potassium peroxodicarbonate in P-1, #2; r2SCAN; highest vibration at Γ, without the longitudinal shift 1735 cm⁻¹; scattering efficiency of the strongest Raman line between 700 and 1400 cm⁻¹ 179.2 10⁻⁹ per cm and steradian; scattering efficiency of all the Raman lines between 700 and 1400 cm⁻¹, longitudinal ones aside 382.2 10⁻⁹ per cm and steradian; share of the strongest Raman line between 700 and 1400 cm⁻¹ in the spectrum's area 29 %
barium monogermanide in Cmcm, #63; r2SCAN; share of sunlight that a flat surface absorbs 60 %; plasmonic quality −ε1/ε2 at 633 nm 0.00; reflectance at 633 nm 40 %; transmittance of daylight through a film 10 nm thick 33 %; contrast of the reflectance between polarisations at 633 nm 9 points; ratio of the second-greatest to the greatest of the three principal plasma energies 0.69
Ba2CoCrO6 in Fm-3m, #225; r²SCAN+U; formation energy -2.2 eV/atom
NdIrPt2Be2 in P6/mmm, #191; r²SCAN+rVV10; spin polarisation of the current, negative for the minority spin 0.0 %; root-mean-square Fermi velocity 6.54 10⁵ m/s; lowest plasma frequency of any direction 3.35 eV; resistivity times mean free path 14.0 10⁻¹⁶ Ω m²; resistivity times mean free path, along the best axis 7.3 10⁻¹⁶ Ω m²; resistivity times mean free path, along the worst axis 26.1 10⁻¹⁶ Ω m²
KNaRhH5 in Pmm2, #25; r2SCAN; formation energy -0.3 eV/atom
BaAuP in P2_13, #198; r²SCAN+rVV10; net magnetic moment 0.0 μB/atom
Ba3(CN2)Cl4 in R-3m, #166; r²SCAN+rVV10; formation energy -2.1 eV/atom
La2NiCuSn2 in P-6m2; r2SCAN; net magnetic moment 0.0 μB/atom
CuI in P-3m1; r²SCAN, averaged at 300 K; mean hole mass 2.39 mₑ; vs experiment: CuI (F-43m): hole mass = 1.4 m_e (from emission band temperature shift, exciton-electron collision emission)
Rh3SBr7 in P3m1, #156; HSE06; calculated band gap 2.1 eV
AlTiO3 in R32, #155; r2SCAN; volume 10 Å³/atom
Sr4Ga5Al3O16 in P1; r²SCAN, averaged at 300 K; mean hole mass 11.96 mₑ